Rb<sub>3</sub>ClI<sub>2</sub> (space group P-3m1)
functional: r2SCAN+D4
volume: 44.7 Å³/atom